Simulation summary

a trigonal KBiS2(10-10) slab [P-3m1] (film 7.0 angstroms in thickness) was studied in TPSS, where its ionization energy equals 5.25 eV.